First-principles data

otherwise H-terminated Si(001)-2×1, band of the symmetric Si-H stretch of SiH2 bonded to Cl and Ge (one mode per cell) at the reacting site after the step SiH2Cl2(g) → SiH2Cl* + Cl* (at the two atoms of one dimer (bare Si and bare Ge)), supercell cross-section 2.4 nm²
functional: rev-vdW-DF2
remark: the product may have lower forms
mean length of the stretching bonds: 1.496 Å

amorphous SiO2 with 4.1 OH per nm², band of the Si-O stretch of OH bonded to Si (mixed with the motion of the slab's own bonds; the higher in wavenumber of 2 such; one mode per cell) at the reacting site before the step O-H* + SiMe3Cl → O-SiMe2Cl* + CH4, 1.5 nm² cell
functional: DFT-PBEsol
remark: one small patch, and a learned potential made the glass
mean length of the stretching bonds: 1.629 Å

β-Si$_3$N$_4$(0001) functionalized with NH$_2$ at 6.0/nm² and NH at 6.0/nm², band of the symmetric Si-C stretch of CH3 bonded to Si (mixed with the Si-N stretch of N bonded to two C and Si; one mode per cell) at the reacting site after the step N-H* + SiMe2(NMe2)2 → N-SiMe2(NMe2)* + HNMe2, supercell cross-section 1.5 nm²
functional: rev-vdW-DF2
remark: the product may have lower forms
mean length of the stretching bonds: 1.882 Å